Calculated properties

Compound	Symmetry	Functional	Magnetic moment [μB/atom]
As1 Ge1 Re1	C2/m, no. 12	DFT-r2SCAN	0.00